Formula, Symmetry, Case, Method, Remark, Result, experiment
Bi2ZrWO8, C2, +2.4% biaxial strain in the (010) plane, PBEsol, -, m_h* (harmonic average over directions) 0.848 m0; strain-induced change in total energy 12.06 meV atom⁻¹; average in-plane stress (σ_xx + σ_yy)/2 (tensile > 0) 6.174 GPa, -
FeCoAgPb intermetallic, F4̄3m, on the lattice of FeCoCuPb, PBE, -, net magnetization 1.00 Bohr magnetons per atom, -
trigonal Te, P3₁21, -, r2SCAN, -, m_h* (harmonic average over directions) 0.243 m0, hole mass = 0.19 m_e
lutetium tantalum oxide (LuTaO₄), P4̄m2, at 2.5 GPa, HSE06@PBE, -, calculated energy gap 4.51 eV, -
GeSi₅N₈, I4̄, +1% biaxial strain in the (110) plane, PBE, -, unit cell dimension c 6.650 Å; density 3.784 g/cc; average distance from each atom to its closest neighbor 1.764 Å; shortest Si–neighbor distance in the first coordination shell 1.742 Å; longest Si–X distance (X = first-shell neighbor) 1.784 Å; (110) out-of-plane strain -0.550 %, -
BaSrHfTiO₆, F4̄3m, -, PBE, doubtful, m_h* (harmonic average over directions) 1.215 m0, -
RhPtAl₂ intermetallic, P4/mmm, on the lattice of RhNiAl2, LDA, -, calculated energy gap 0.00 eV, -
ScP₂S₄I, P4/mmm, -, SCAN, -, DOS within ~0.2 eV of E_F 0.266 states/eV per atom, -
rubidium lithium lutetium chloride (Rb₂LiLuCl₆), R3̄m, on the lattice of Cs2LiLuCl6, r2SCAN, -, average distance from each atom to its closest neighbor 2.765 Å; mean bond length between the Rb site and its 12 nearest neighbours 3.719 Å, -
BaSrFeBiSe₆, F4̄3m, at 1.5 GPa, PBE, -, net magnetization 0.29 Bohr magnetons per atom, -
α-NaOH, -, +1.5% biaxial strain in the (001) plane, PBEsol+D3(BJ), -, calculated energy gap 2.90 eV, -
TiTaCu₆ intermetallic, Pmm2, +2.4% shear strain between [100] and [001], PBEsol, -, calculated energy gap 0.00 eV, -